DFT results

HSE gives wurtzite Al0.75Sc0.25N co-doped with Ca on 2.08% of cation sites and O on 2.08% of anion sites (no applied stress, one SQS realization with cell contents Al35Sc12CaN47O) a static permittivity perpendicular to c (at fixed strain) of 8.97 and a static permittivity along c (at fixed strain) of 12.13.

DFT-LDA gives an anatase cell of 8 TiO2 units with 1 Al and 1 Ta occupying Ti positions (lowest-energy configuration found, relaxed to zero stress, space group P-42m, parent anatase axes with a ≤ b, single domain at 0 K and constant strain) (remark: the same calculation in r2SCAN+rVV10 missed its lab check) a permittivity between fields of ±1 MV/cm (along b) of 40.4, a polarization induced by 1 MV/cm (along b) of 3.49 μC/cm² and an energy density stored at 1 MV/cm (along b) of 1.74 J/cm³.

r2SCAN+rVV10 gives the etch step (*O)(*Si)(*SiH)SiF + HF(g) → (*Si)(*SiH)SiF2···*OH (HF adding across the Si-O back bond; O inserted in one of its back bonds) on Si(100)(2×1) with two H atoms per dimer (one on each Si) (1.18 nm² surface cell) a Si-F distance at the transition state (a bond that the reaction forms) of 1.98 Å, a O-H distance at the transition state (a bond that the reaction forms) of 1.11 Å, a F-H distance at the transition state (a bond that the reaction breaks) of 1.28 Å and a lower bound on the transition state's imaginary frequency of 592 cm-1.

HSE gives a nearest-neighbor O_i–As_Si pair in quartz (SiO2) (#154) (charge 0, spin 1/2, about C1 symmetry, nucleus: Si with 4 O at 1.60 to 1.61 Å, 3.57 Å from the atom with the most spin) (remark: the isotropic part lacks core polarization) a principal ²⁹Si hyperfine value (smallest in size) of 1.60 MHz, a principal ²⁹Si hyperfine value (middle in size) of 2.33 MHz and a principal ²⁹Si hyperfine value (largest in size) of 2.53 MHz.

r²SCAN gives an O atom (bonded to 1 In, 2 Ga and 1 Zn; 3.88 Å from the defect) at an O vacancy (charge 0; the missing O was bonded to 2 In and 1 Ga; nearest metals In at 1.7 Å, In at 1.8 Å, Ga at 2.4 Å, Ga at 3.5 Å and In at 3.7 Å) in a-InGaZnO4 (cooling rate 270 K/ps) (remark: not checked against measurements; a learned potential made the glass; includes a lasting rearrangement of the glass; with the core hole its sign may differ) an initial-state O 1s binding-energy shift (relative to its element's mean in the defect-free film) of 0.17 eV and an initial-state O 1s binding-energy shift (relative to the same atom without the defect) of -0.01 eV.

optB88-vdW//rev-vdW-DF2 predicts that the reaction Mo(N(CH3)2)* + H* → Mo* + HN(CH3)2* on Si-terminated hexagonal MoSi2(10-11) (remark: the same calculation in rev-vdW-DF2 missed its lab check; the saddle is only one stage's, and another may be higher; DFT didn't follow the whole path) has an activation barrier from the separately adsorbed reactants of 1.71 eV.

HSE06 on r2SCAN geometries gives a Zn atom (bonded to 4 O; 3.72 Å from the defect) at an O vacancy holding two H (charge +2; as one H on metal and a hydroxyl; the missing O was bonded to 4 Zn; nearest metals Zn at 2.1 Å, Zn at 2.2 Å, Zn at 2.3 Å, Zn at 2.8 Å and Zn at 3.7 Å) in non-crystalline Ga-Zn oxide of metal composition Ga:Zn = 1:5 (remark: such values missed their lab check; a learned potential made the glass) a quadrupole coupling C_Q of ⁶⁷Zn of 21.0 MHz.

optB86b-vdW gives a bilayer of α-In2Se3-type Ga2Se3 (fourfold side up) on α-In2Se3-type Ga2Se3 (fourfold side down) sliding from AbBcA BcAaB to AbBcA CaBbC stacking (sites lettered from the bottom, anions in capitals) (remark: not checked against measurements; sensitive to the choice of valence shells; a change to the β form may be easier than sliding) a sliding barrier (out of AbBcA BcAaB stacking) of 26.85 meV per unit cell, a sliding barrier per area (out of AbBcA BcAaB stacking) of 2.147 meV/Å² and a sliding barrier (out of AbBcA CaBbC stacking) of 10.98 meV per unit cell.

ωB97M-V//r2SCAN+rVV10 gives AlMe2Cl adsorbed on fluorinated anatase TiO2(101), with 5.2 terminal F and 5.2 bridging F per nm² (molecularly adsorbed at 0.86 per nm²) (remark: not checked against measurements; counts from the monomer, though the vapour can be largely dimers; a bond of the surface opens) an adsorption energy (negative if bound) of -0.76 eV.

rev-vdW-DF2//r2SCAN+rVV10 gives the reaction O-H* + Mo(NMe2)4 → O-Mo(NMe2)3* + HNMe2 (Mo(NMe2)4 = tetrakis(dimethylamido)molybdenum) at a full inhibitor layer of bis(dimethylamino)dimethylsilane (bound by SiMe2(NMe2)2 + H* → SiC4H12N* + C2H7N; 1.8 per nm²) on amorphous Al2O3 with 7.2×10¹⁴ OH/cm² (1.11 nm² supercell) (remark: not checked against measurements; one patch of a glass that a learned potential made; the slab has a lower form) a reaction energy (from the separated reactants to the separated products) of 0.60 eV.

r²SCAN gives orthorhombic YPdSi (#59) (r2SCAN-relaxed structure, a < c < b) a ballistic conductance per area (across the (111) plane) of 0.337 ×10¹⁵ S/m².

PBE0-D3(BJ) predicts that gaseous InH2(NHMe) has a In-H distance (centre to ligand) of 1.712 Å, a In-N distance (centre to ligand) of 2.012 Å, an intrinsic atomic orbital charge on the central In of 0.69 e and a Bader charge on the central In of 1.23 e.

r2SCAN (VASP) predicts that germanium replacing antimony at the intrinsic stacking fault on the (111) plane in cubic InSb (#216) (charge state -1) has a Bader charge of Ge (on the site nearest the fault plane) of -0.4 e, a shortest Ge-In distance (on the site nearest the fault plane) of 2.639 Å, a displacement of Ge off its site (on the site nearest the fault plane) of 0.00 Å, a Bader charge of Ge (far from the fault) of -0.4 e, a shortest Ge-In distance (far from the fault) of 2.637 Å and a displacement of Ge off its site (far from the fault) of 0.00 Å.

ωB97X-D3(BJ) predicts that the transition state of the gas-phase ligand exchange Pt(MeCp)(CH3)3 + SiH2Cl2 → PtH(MeCp)(CH3)2 + SiHCl2CH3 (reaction path with 2S+1 = 1) has a Si-C distance (forming bond) of 3.02 Å and a Si-C Mayer bond order (forming bond) of 0.05.

rev-vdW-DF2 predicts that CH3N(CH2)NH2 on Mo(110) has a net Bader charge on the adsorbate of -0.44 e, a work function change on adsorption (one adsorbate per 1.12 nm²) of -1.22 eV and a highest harmonic wavenumber of the adsorbate of 3326 cm-1.

r²SCAN gives In2O3 (Ia-3) doped with hydrogen to 9.5×10²⁰ cm⁻³ (2.08% of the oxygen sites) (neutral dopants arranged periodically, fixed undoped r2SCAN cell, without spin-orbit interaction) (remark: the same calculation in HSE06 missed its lab check) a calculated change in the band gap (undoped host with as many electrons in jellium) of -0.020 eV, a rise of the absorption edge (undoped host with as many electrons in jellium) of 1.206 eV, an optical effective mass (undoped host with as many electrons in jellium) of 0.388 m_e and a unscreened plasma energy (undoped host with as many electrons in jellium) of 1.84 eV.

r2SCAN with HSE06 band edges gives interstitial Co in monoclinic HfO2 (P21/c) (remark: a lower state may be missing; a further charge may be stable) a lowest stable charge of -1 e.

HSE06 at r2SCAN's lattice gives a nearest-neighbor H_i–Sc_Ga pair in hexagonal GaN (charge +1, Cs symmetry, local vibrational mode: the 3rd highest of 5, a bend or wag of H across its bond to N) a harmonic wavenumber of 973 cm-1.

rev-vdW-DF2 gives ZnMe2 adsorbed on bare RuAl(110) (molecularly adsorbed at 1.00 per nm²) (remark: at best metastable, as a reacted form is lower in r2SCAN+rVV10) a shortest bond from adsorbate Zn to surface Ru of 2.53 Å.

a collision-limit estimate on ωB97M(2)//PBE0-D3(BJ) gives the gas-phase reaction [AlCl2Br]2 → 2 AlCl2Br (remark: not checked against measurements) a log10 of an upper bound on the high-pressure rate constant in s⁻¹ (200 °C) of 5.5, a log10 of an upper bound on the high-pressure rate constant in s⁻¹ (300 °C) of 7.9 and a log10 of an upper bound on the high-pressure rate constant in s⁻¹ (400 °C) of 9.6.

transition-state theory on rev-vdW-DF2//r2SCAN+rVV10 gives the reaction Hf(MeCp)2Me(OMe) → C14H19HfO* + H* (by C-H scission; Hf(MeCp)2Me(OMe) = methoxo(methyl)bis(methylcyclopentadienyl)hafnium) at a full inhibitor layer of ethanol (bound by EtOH → C2H5O* + ½ H2; 5.7 per nm²), less one molecule per cell, on clean Ru(0001) surface (in-plane cell area 1.57 nm², pressure of the gas 10 Pa) (remark: not checked against measurements; an unconfirmed saddle; assumes that the H is carried off; the inhibitors move aside, over an unknown barrier; with estimated vibrations) a log10 of the net rate per site in s⁻¹, ignoring competing reactions (150 °C) of -7.2, a log10 of the net rate per site in s⁻¹, ignoring competing reactions (250 °C) of -6.7 and a log10 of the net rate per site in s⁻¹, ignoring competing reactions (350 °C) of -6.3.

HISS predicts that a Si dangling bond (backed by three Si) with added Cl near the interface of HfO2 on Si(001) (0.7 Å into the Si from interface 2, the lower (001) face of Si against HfO2) (remark: one site in one model; shallow levels aren't counted; a lower structure may be missing; the passivant also bonds to other atoms) has a stable charge across the gap of Si of 0.00 e.

B3LYP-D4/C-PCM predicts that the intermediate in the aqueous oxidation of the Si-H bond of SiH-H on an edge of a ten-atom cage cut from silicon and capped with H, as on a (100) face (a cluster model of silicon) by peracetic acid (3 further explicit waters, etchant at 1 mol/L, multistep oxidation; at this point: adduct) has a Si-H distance (bond to the leaving group) of 1.491 Å, a Si-O distance (new bond) of 2.021 Å and an angle between the new bond and the bond to the leaving group of 88 degrees.

r2SCAN+rVV10//rev-vdW-DF2 predicts that the reaction SiH3SiHSiH3* → SiH3SiH* + SiH3* on Co/Si-terminated CoSi(100) (remark: not checked against measurements; the slab's lower magnetic state isn't used) has a reaction energy (each species adsorbed separately) of 0.37 eV.